Calculated properties

tetragonal Zn₄Ca₃Sr in P4/mmm, tetragonal by r²SCAN → E_form -0.20 eV/atom
tetragonal CuNb₂Sb₃ in P4̄m2, tetragonal by r²SCAN → E_form -0.22 eV/atom
monoclinic C₄H₄N₄O₂Zn in P2₁/c, monoclinic by r²SCAN+rVV10 → E_form -0.33 eV/atom
YMg4Ni in Pmma by r²SCAN → E_form -0.13 eV/atom